Simulation summary

* ZrSi2N4 in Pm: DFT (PBE) formation enthalpy -0.97 eV atom⁻¹
* Ca3GeP in Pm-3m: SevenNet-0 (machine-learned potential) polycrystalline longitudinal sound velocity 5.461 km s⁻¹, vt (polycrystal) 3.083 km s⁻¹, Debye temperature derived from elastic moduli 324.4 K
* CuBiF4 in Cmmm, at 12 GPa: PBE+D4 theoretical band gap 0.00 eV
* Ti3Hf2CN4 in R3m: revPBE density of states within about 0.2 eV of the Fermi energy 0.354 states/eV per atom
* Ni2CoSi6 in Immm, (001)-plane biaxial strain: -1.5%: DFT-LDA theoretical band gap 0.00 eV
* Sn2ZnMgO6 in R3: rigid-ion Morse (force field) volume 11.3 Å3/atom
* hexagonal boron nitride: r2SCAN meta-GGA (remark: doubtful) reciprocal of the direction-averaged inverse hole effective mass 0.990 m_e
* Ga4TeSe2S in P3m1, under uniaxial strain of +1% in the [11-20] direction: PBE0@PBE theoretical band gap 1.63 eV